Simulation summary

silicon diselenide (space group I-42d, tetragonal), Se interstitial (Se_{i}) | HSE06 (remark: further charges may be stable) | trap level Et − Ev (0/+2): 0.35 eV | trap depth Ec − Et (0/+2): 2.93 eV | trap level Et − Ev (−2/0): 3.04 eV | trap depth Ec − Et (−2/0): 0.23 eV
I2K2ORb2 (space group I4/mmm, tetragonal), vacant I site (Va_{I}) | r2SCAN+rVV10 with HSE06 band edges | trap level Et − Ev (0/+1): 1.09 eV | trap depth Ec − Et (0/+1): 1.35 eV | trap level Et − Ev (−1/0): 2.35 eV | trap depth Ec − Et (−1/0): 0.09 eV
CdKSb (space group P4/nmm, tetragonal), Cd interstitial (Cd_{i}) | HSE06 (remark: further charges may be stable) | trap level Et − Ev (0/+1): 0.30 eV | trap depth Ec − Et (0/+1): 0.07 eV
AgAlCd2S4 (space group I-42m, tetragonal), vacant Al site (Va_{Al}) | HSE06 (remark: further charges may be stable) | trap level Et − Ev (+1/+3): 0.51 eV | trap depth Ec − Et (+1/+3): 1.96 eV | trap level Et − Ev (−1/+1): 1.09 eV | trap depth Ec − Et (−1/+1): 1.38 eV | trap level Et − Ev (−3/−1): 2.07 eV | trap depth Ec − Et (−3/−1): 0.41 eV
NaPZn (space group P4/nmm, tetragonal), Na interstitial (Na_{i}) | HSE06 | trap level Et − Ev (0/+1): 1.75 eV | trap depth Ec − Et (0/+1): 0.02 eV
CCsLiN2 (space group P2/c, monoclinic), vacant N site (Va_{N}) | DD-RSH-CAM (remark: further charges may be stable) | trap level Et − Ev (0/+1): 4.25 eV | trap depth Ec − Et (0/+1): 1.20 eV | trap level Et − Ev (−1/0): 4.79 eV | trap depth Ec − Et (−1/0): 0.66 eV
sulvanite-type copper tantalum sulfide, substitutional W impurity at the Ta site (W_{Ta}) | r2SCAN with HSE06 band edges | trap level Et − Ev (0/+1): 1.82 eV | trap depth Ec − Et (0/+1): 1.09 eV | trap level Et − Ev (−1/0): 2.66 eV | trap depth Ec − Et (−1/0): 0.26 eV
monoclinic hafnia, Ta–Si defect pair (Ta_{Hf}–Si_{Hf}) | r2SCAN (remark: some electrons of Si_Hf–Ta_Hf(-2) may be the host's own; some electrons of Si_Hf–Ta_Hf(-3) may be the host's own) | trap level Et − Ev (−3/−2): 4.66 eV
cubic F10KY3, substitutional O impurity at the F site (O_{F}), on the 32f position with (x, y, z) = (0.39, 0.39, 0.39) | HSE06 | trap level Et − Ev (+2/+3): 0.44 eV | trap depth Ec − Et (+2/+3): 8.73 eV | trap level Et − Ev (+1/+2): 1.53 eV | trap depth Ec − Et (+1/+2): 7.64 eV | trap level Et − Ev (0/+1): 1.58 eV | trap depth Ec − Et (0/+1): 7.58 eV
clinoenstatite-type magnesium metagermanate, vacant Mg site (Va_{Mg}), Wyckoff position 4e at (0, 0.73, 0.25) | r2SCAN with HSE06 band edges (remark: further charges may be stable) | trap level Et − Ev (−2/−1): 2.20 eV | trap depth Ec − Et (−2/−1): 2.39 eV
zinc-blende CdSe (space group F-43m), Li on Cd's site | HSE06 (remark: further charges may be stable) | trap level Et − Ev (−1/+1): 0.14 eV | trap depth Ec − Et (−1/+1): 1.39 eV
lutetium pyrogermanate (space group P-1, triclinic), vacant Lu site (Va_{Lu}), on the 2i (0.23, 0.45, 0.24) site | r2SCAN with HSE06 band edges (remark: further charges may be stable) | trap level Et − Ev (+2/+3): 0.24 eV | trap depth Ec − Et (+2/+3): 5.07 eV | trap level Et − Ev (+1/+2): 0.71 eV | trap depth Ec − Et (+1/+2): 4.59 eV | trap level Et − Ev (0/+1): 1.14 eV | trap depth Ec − Et (0/+1): 4.16 eV
cubic aluminum arsenide, vacancy–O defect pair (Va_{As}–O_{As}) | r2SCAN (remark: the host may rearrange around O_As–v_As(+2); O_As–v_As can rearrange into a lower defect; at or just beyond a band edge in HSE06) | trap level Et − Ev (+2/+4): -0.32 eV
LiAsSe2 (space group Cc), Se vacancy, site 4a at 0.01 0.26 0.52 | r2SCAN with HSE06 band edges (remark: further charges may be stable) | trap level Et − Ev (+1/+2): 0.50 eV | trap depth Ec − Et (+1/+2): 0.78 eV | trap level Et − Ev (0/+1): 1.13 eV | trap depth Ec − Et (0/+1): 0.16 eV
Cd4TeSe3 (space group R3m), Se vacancy, site 3a at 0 0 0.56 | DD-RSH-CAM (remark: further charges may be stable) | trap level Et − Ev (0/+2): 0.92 eV | trap depth Ec − Et (0/+2): 0.39 eV
O14PtSi2Sr8 (space group C2, monoclinic), vacant Pt site (Va_{Pt}) | r2SCAN with HSE06 band edges (remark: further charges may be stable) | trap level Et − Ev (−2/0): 1.46 eV | trap depth Ec − Et (−2/0): 2.57 eV | trap level Et − Ev (−4/−2): 1.97 eV | trap depth Ec − Et (−4/−2): 2.06 eV
orthorhombic lanthanum yttrium oxide, O interstitial (O_{i}) | r2SCAN with HSE06 band edges (remark: further charges may be stable) | trap level Et − Ev (−2/0): 2.18 eV | trap depth Ec − Et (−2/0): 4.13 eV
gallium(II) sulfide (space group R-3m, rhombohedral), substitutional F impurity at the S site (F_{S}) | HSE06 (remark: further charges may be stable) | trap level Et − Ev (−1/+1): 1.33 eV | trap depth Ec − Et (−1/+1): 1.09 eV
Y2MoO3(SeO3)3 (space group P-1), Nb on Mo's site | r2SCAN with HSE06 band edges (remark: further charges may be stable) | trap level Et − Ev (−1/+1): 1.21 eV | trap depth Ec − Et (−1/+1): 2.98 eV
N12P6SZn4 (space group I-43m, cubic), vacant N site (Va_{N}) | HSE06 (remark: further charges may be stable) | trap level Et − Ev (+1/+3): 0.30 eV | trap depth Ec − Et (+1/+3): 5.52 eV | trap level Et − Ev (−1/+1): 3.03 eV | trap depth Ec − Et (−1/+1): 2.80 eV | trap level Et − Ev (−2/−1): 5.53 eV | trap depth Ec − Et (−2/−1): 0.30 eV
ZrRhSb (space group F-43m), O on Sb's site | r2SCAN with HSE06 band edges (remark: further charges may be stable) | trap level Et − Ev (−1/0): 0.72 eV | trap depth Ec − Et (−1/0): 0.82 eV | trap level Et − Ev (−2/−1): 0.94 eV | trap depth Ec − Et (−2/−1): 0.60 eV | trap level Et − Ev (−3/−2): 1.20 eV | trap depth Ec − Et (−3/−2): 0.34 eV
BeCdS2 (space group Pna2_1, orthorhombic), S on the Cd site (S_{Cd}) | HSE06 | trap level Et − Ev (−2/−1): 2.12 eV | trap depth Ec − Et (−2/−1): 1.48 eV
ZrS3 (space group Cmcm), interstitial H | HSE06 | trap level Et − Ev (−1/+1): 1.17 eV | trap depth Ec − Et (−1/+1): 0.65 eV
bixbyite In2O3 (space group Ia-3), interstitial P | HSE06 | trap level Et − Ev (+4/+5): 1.86 eV | trap depth Ec − Et (+4/+5): 0.73 eV | trap level Et − Ev (+3/+4): 2.22 eV | trap depth Ec − Et (+3/+4): 0.37 eV | trap level Et − Ev (+2/+3): 2.37 eV | trap depth Ec − Et (+2/+3): 0.23 eV